First-principles data

r2SCAN+rVV10 gives Ba2ZnN2 (space group I4/mmm, No. 139) a net magnetic moment of 0.00 μB per atom.
r2SCAN+rVV10 predicts that NiSn3 (space group P63/m, No. 176) has an elongation of the equilibrium shape of 1.12, a flatness of the equilibrium shape of 1, a share of the equilibrium shape on its main form of face of 39 %, a mean surface energy of the equilibrium shape of 0.66 J/m², a formation energy of a 5 nm particle of 0.130 eV per atom and a sphericity of the equilibrium shape of 0.95.